According to transition-state theory on HSE06-D3(BJ)//r2SCAN+rVV10, the ligand transfer F* + B(CH3)3 → CH3* + BF(CH3)2, which hands CH3 to a top Si atom (originally bonded to 3 O and 1 F) on crystalline SiO$_{2}$ in the α-cristobalite form, (101) face, with 4.9 F atoms/nm² (1.63 nm² cell) (remark: r2SCAN+rVV10 missed its lab check on barriers) has a log10 of the rate in s⁻¹ at which a free site reacts over the barrier with the gas at 1 Torr, 150 °C of -19.8, a log10 of the rate in s⁻¹ at which a free site reacts over the barrier with the gas at 1 Torr, 250 °C of -16.2, a log10 of the rate in s⁻¹ at which a free site reacts over the barrier with the gas at 1 Torr, 350 °C of -13.7, a log10 of the rate coefficient in s⁻¹ for crossing the activation barrier from the adsorbed state, 150 °C of -11.7, a log10 of the rate coefficient in s⁻¹ for crossing the activation barrier from the adsorbed state, 250 °C of -7.6 and a log10 of the rate coefficient in s⁻¹ for crossing the activation barrier from the adsorbed state, 350 °C of -4.7.